First-principles data

Q: What does PBEsol+DMFT give for neutral Rh on the In site in InRh2Mn (space group P4/mmm, #123) (biaxially strained by -1% in the (001) plane, cell of 32 atoms)?
A: The largest persistent d-electron local moment in the paramagnet is 3.848 Bohr magnetons and the largest instantaneous d-shell magnetic moment is 3.973 Bohr magnetons.

Q: What does HSE06 give for the (010) CoSc2As surface (space group Amm2, #38) (film 10.7 angstroms in thickness) (remark: doubtful: it includes the strain energy of another functional's geometry)?
A: The surface formation energy is 0.61 J/m2.

Q: What does HSE06 give for the (010) ordered ZnSe0.2Te0.8 surface (space group Cm, #8) (film 4.2 angstroms in thickness)?
A: The calculated Eg (direct) is 3.300 eV.

Q: What does PBEsol+U give for CuBiMo2O8 (space group P1)?
A: The calculated maximum gap around the Fermi energy is 1.255 eV and the calculated energy of the lowest unoccupied state relative to the highest occupied state is 1.255 eV.